Calculated properties

## triclinic Ba2MnNiAs2N in P1
DFT (r2SCAN) results
remark: doubtful: the cell and its end members may not have kept one structure
mixing enthalpy with respect to C2/m Ba2Ni2As2N and C2/m Ba2Mn2As2N: -171.0 meV atom⁻¹